{"compound": "amorphous In-Ga-Zn-O (In:Ga:Zn = 1:2:1)", "system": "O atom (bonded to 2 Ga and 1 Zn; to 1 In, 2 Ga and 1 Zn without the defect; 3.71 Å from the defect) at interstitial H (charge -1; as a hydroxyl; nearest metals Ga at 2.3 Å, Zn at 2.3 Å, In at 2.6 Å, Ga at 2.8 Å and Ga at 3.0 Å)", "method": "LAK on r²SCAN geometries", "remark": "such values missed their lab check; a learned potential made the glass; it may ionize in a larger cell; metals trap two of the electrons, and in HSE06 such forms are almost never as stable as charge +1", "C_Q(¹⁷O) [MHz]": -3.72}
{"compound": "CH₃NH₂ adsorbate on Ni(111)", "method": "detailed balance with unit sticking on optB88-vdW//rev-vdW-DF2", "remark": "the same calculation in rev-vdW-DF2 missed its lab check on binding energies", "log10(kd/s⁻¹) for desorption at 200 °C": 4.9, "log10(kd/s⁻¹) for desorption at 300 °C": 6.9, "log10(kd/s⁻¹) for desorption at 400 °C": 8.2}
{"compound": "zero-bias MIM junction of FE Hf₀.₅Zr₀.₅O₂(001) (Pca2_1) with Mo(110) on both sides", "system": "8 cation planes thick, ordered alloy, bcc Mo strained to fit the film, abrupt single-domain model, polarization counted from cubic fluorite, polarized from bottom to top, with one O vacancy between cation planes 6 and 7 from the bottom, on a site that is fourfold in the bulk, one per 79 Å², neutral cell", "method": "PBEsol on r²SCAN+rVV10 geometries", "remark": "not checked against measurements", "formation energy of a vacancy with respect to O₂ at 0 K, without correction [eV]": 5.78}
{"compound": "reaction in which aqueous acid, as H₃O⁺, hydrolyzes the Nb–N bond of a NbO(OH)₂-NHNbO(OH)₂ cluster mimicking an oxidized niobium nitride surface", "system": "3 further explicit waters, etchant at 1 mol/L, hydrolysis", "method": "ωB97M-V/SMD//B3LYP-D4", "remark": "this method missed its lab check; includes the metal's uptake of water; the metal may hold too few waters; forms with a further bridge, which can be much lower, were left out", "Eel(reactant complex) − Eel(separated reactants) [kJ/mol]": -162.9, "ΔEel(separated reactants → product complex) [kJ/mol]": -193.6}
{"compound": "Ar + Cu system (two neutral atoms in free space)", "system": "lowest electronic state found, head-on collision, by centre-of-mass energy", "method": "scalar-relativistic Hartree-Fock", "remark": "not checked against measurements", "turning-point distance for a collision energy of 1000 eV [Å]": 0.501, "turning-point distance for a collision energy of 3000 eV [Å]": 0.3332}
{"compound": "Si(111), with one H on each top Si atom", "system": "ordered monolayer of the alkyne C10H18 (Si-H* + R-C≡CH → Si-CH=CHR*, R = octyl), 3.91 molecules per nm², 2 per cell", "method": "r²SCAN+rVV10 on rev-vdW-DF2 geometries", "remark": "not checked against measurements", "average reaction energy per adsorbate (uncoated surface and gas as reference, negative = favourable) [eV]": -2.72}
{"compound": "an isolated pair of neutral H and Sn atoms", "system": "lowest electronic state found, relative to the separate atoms", "method": "scalar-relativistic Hartree-Fock", "remark": "not checked against measurements", "interatomic potential energy U(r) at r = 0.05 Å [eV]": 9350.6, "interatomic potential energy U(r) at r = 0.07 Å [eV]": 5838.1, "interatomic potential energy U(r) at r = 0.1 Å [eV]": 3391.8, "interatomic potential energy U(r) at r = 0.125 Å [eV]": 2344.1, "interatomic potential energy U(r) at r = 0.15 Å [eV]": 1707.3, "interatomic potential energy U(r) at r = 0.2 Å [eV]": 1015.7}
{"compound": "pristine (101) face of TiO₂ in the anatase structure", "system": "ordered monolayer of the phosphonic acid C4H11O3P (R-PO(OH)2 → RPO3H* + H*, R = butyl, H* on a surface anion), 3.45 molecules per nm², 2 per cell", "method": "rev-vdW-DF2", "remark": "not checked against measurements", "average reaction energy per adsorbate (uncoated surface and gas as reference, negative = favourable) [eV]": -2.42, "monolayer formation energy per unit area from the uncoated surface and the gas (negative if favourable) [eV/nm²]": -8.3}
{"compound": "S at the Rh(111)/TiN(111) coincidence interface with N-terminated TiN", "system": "substituting on the most compressed Rh site, one solute atom per 1.00 nm², matched at 16:13 surface cells, rotated by 13.9°, TiN strained by -0.4% and -0.4%", "method": "DFT (r2SCAN)", "remark": "not checked against measurements; an idealized interface, with no sites tried inside the TiN", "dopant or impurity segregation energy, bulk Rh substitutional site as zero (negative if trapped) [eV]": -1.18}
{"compound": "gas-phase dissociative ionization e⁻ + Te(SiMe3)F → Te(SiMe3) + F⁺ + 2 e⁻", "method": "r²SCAN-D4//ωB97X-D3(BJ)", "remark": "not checked against measurements", "thermodynamic energy threshold E_thr at 0 K [eV]": 20.92}
{"compound": "amorphous In-Zn oxide (In:Zn = 1:2)", "system": "O atom (bonded to 1 In and 3 Zn; 2.64 Å from the defect) at an O vacancy holding two H (charge 0; as two H on metals; the missing O was bonded to 4 In; nearest metals In at 2.3 Å, In at 2.6 Å, In at 2.6 Å, In at 2.8 Å and Zn at 3.0 Å)", "method": "DFT (r2SCAN)", "remark": "such values missed their lab check; a learned potential made the glass; the sign means little, as η is near 1", "C_Q(¹⁷O) [MHz]": -2.00, "quadrupolar asymmetry": 0.90}
{"compound": "ε-CoSi", "system": "r2SCAN structure", "method": "hybrid DFT (HSE06)", "remark": "its Fermi surface is small, so slight doping could change this greatly", "ρ₀λ product (constant mean free path approximation) [×10⁻¹⁶ Ω m²]": 323}